DFT results

Calculations on kesterite Cu2ZnGeTe4 with PET-OMAD-S (machine-learned potential) yield an energy of formation of -0.13 eV per atom.
Calculations on SrCuSF (P4/nmm, tetragonal) with r2SCAN+D3(BJ) yield an energy of formation of -2.36 eV per atom.
Calculations on BaAg2As2 (I4/mmm, tetragonal) with AM05 yield a density of states within about 0.2 eV of the Fermi level of 0.406 states/eV per atom.
Calculations on Mn2FeSi (I4/mmm, tetragonal) with PBEsol+DMFT yield a largest lasting moment of a d shell in the paramagnet of 2.396 μB and a largest instantaneous moment of a d shell of 2.827 μB.
With MACE-MPA-0 (machine-learned potential), we obtain for InAl4PAs4 (Imm2, orthorhombic) a volume of 23.9 Å³ per atom.
With HSE06, we obtain for NiGeO3 (R32, rhombohedral) (R32 order with 88% unlike pairs) (remark: not the ground state) a volume of 9.4 Å³ per atom.
With CHGNet 0.3.0 (machine-learned potential), we obtain for CrWN2 (Cm) a volume of 9.4 Å³ per atom.
Calculations on ZrVSb (I4/mmm) with PBEsol yield a density of states within about 0.2 eV of the Fermi level of 0.634 states/eV per atom, a shear modulus (Hill average) of 50.55 GPa, a Young's modulus (Hill average) of 135.2 GPa, an elastic constant C11 of 166.1 GPa, an elastic constant C12 of 119.0 GPa and an elastic constant C13 of 112.3 GPa.